{"compound": "MgZn4Te5", "space_group": "P3m1, trigonal", "system": "interstitial cobalt", "method": "r²SCAN+rVV10", "remark": "with one Zn atom pushed out of its site, with the framework broken", "Co binding energy (one added atom) [eV]": -2.47}
{"compound": "PrAgGa", "space_group": "Imm2, orthorhombic", "method": "r2SCAN", "modulus of rigidity [GPa]": 33, "Young's modulus E [GPa]": 85}
{"compound": "Li2Mn4N3(100)", "space_group": "P2_1/c, monoclinic", "method": "r2SCAN", "remark": "on the Mn side of (100), next to Mn", "DFT-r2SCAN energy of side-by-side H2 dissociation products [eV]": -0.46}
{"compound": "RbBiS2", "space_group": "R-3m, rhombohedral", "system": "neutral sulfur vacancy", "method": "r²SCAN+rVV10", "net magnetic moment of the vacancy supercell relative to the pristine supercell [μ_B]": 0.00}
{"compound": "Ho2Tl3", "space_group": "P4/m, tetragonal", "method": "r2SCAN", "mass per unit volume [g/cm3]": 11.84, "signed distance to the hull of all other phases (positive above) [meV per atom]": 17, "N(E_F) [per eV per atom]": 0.48}
{"compound": "double perovskite Ba2NiMoO6(111)", "method": "r2SCAN", "remark": "with the H2O split", "adsorption energy for H2O bound to a cationic metal or metalloid centre [eV]": -1.17, "relative energy of adsorption ΔE_ad(CO) − ΔE_ad(H2O) at a surface metal or metalloid ion [eV]": 0.28}
{"compound": "ThFe2Co3(110)", "space_group": "Cmmm, orthorhombic", "method": "r2SCAN", "adsorption energy of intact H2 (r²SCAN) [eV]": -0.20}
{"compound": "Ca3Pt2Bi3(010)", "space_group": "Cmcm, orthorhombic", "method": "r2SCAN", "surface energy γ [J/m^2]": 0.47}
{"compound": "Sr7NiRu8F48", "space_group": "P1", "method": "HSE06", "calculated energy gap [eV]": 2.28}
{"compound": "Ga3VO7", "space_group": "R3m, rhombohedral", "method": "r2SCAN", "modulus of rigidity [GPa]": 58, "Young's modulus E [GPa]": 155}
{"compound": "AgSbSe", "space_group": "Pnma", "system": "interstitial Br", "method": "the study of a defect (r²SCAN+rVV10, against HSE06's band edges)", "defect formation energy at mid-gap under the most favorable growth conditions [eV]": 1.48, "formation energy of the interstitial with the Fermi level at midgap, referenced to the pure element [eV]": 0.40}
{"compound": "La2IrGe2", "space_group": "C2/m", "method": "r2SCAN", "atomic volume [A^3/atom]": 24.3}